DFT results

Q: What does HSE06 on r2SCAN geometries give for an O atom (neighbours Ga at 1.85 Å (which has 4 O), Ga at 1.92 Å (4 O), Ga at 2.01 Å (5 O), Zn at 2.22 Å (4 O); 2.58 Å from the defect) at an O vacancy (charge +2; the missing O was bonded to 1 Ga and 3 Zn; nearest metals Ga at 2.1 Å, Zn at 2.2 Å, Zn at 2.2 Å, Zn at 2.2 Å and Ga at 3.0 Å) in amorphous GaZnO_x (Ga/Zn = 1/1) (remark: such values missed their lab check; a learned potential made the glass; includes a lasting rearrangement of the glass; the sign means little, as η is near 1)?
A: The ¹⁷O quadrupolar coupling constant C_Q is -3.23 MHz and the electric field gradient asymmetry parameter is 0.83.

Q: What does optB88-vdW//rev-vdW-DF2 give for cyclo[CH(SiCl2)CHCHCHCH]* → Cp(ads) + SiCl2* on the Si-terminated (10-12) surface of TaSi2 (remark: the same calculation in rev-vdW-DF2 missed its lab check; no saddle was found on the path)?
A: The energy barrier of the proposed pathway from the adsorbed reactant is 0.85 eV.

Task: estimate the ωB97M(2)//PBE0-D3(BJ) result for the gas-phase reaction BCl2(NiPr2) → BHCl2 + iPrN=CMe2 (remark: not checked against measurements).
Answer: ΔH^‡(298 K), single step 209.9 kJ/mol

Q: What does ωB97X-D3(BJ) give for the gas-phase oxidative addition Ru(cymene) + HI → RuH(cymene)I (cymene: p-cymene)?
A: The d(I–H) of the broken bond in the product is 2.95 angstrom, the Mayer bond order of the broken I-H bond in the product is 0.02, the newly formed Ru–I bond distance in the product is 2.57 angstrom, the Ru-I Mayer BO (bond formed, product) is 1.00, the newly formed Ru–H bond distance in the product is 1.60 angstrom and the Ru-H Mayer BO (bond formed, product) is 0.92.